Simulation summary

formula, system, theory, remark, mean radius R1 of the first coordination shell of Sn [angstrom], displacement of the Sn atom from its ideal lattice site [angstrom], mean undoped-host bond length at the substitution site [angstrom]
cubic SrTiO3 (Pm-3m) with Sn on 12.5% of the Ti sites (2.1×10²¹ cm⁻³), "periodic array of neutral dopants, at the undoped r2SCAN lattice, site symmetry m-3m", DFT (r2SCAN), not checked against measurements; forms that distort the whole host were lower, 2.005, 0.00, 1.953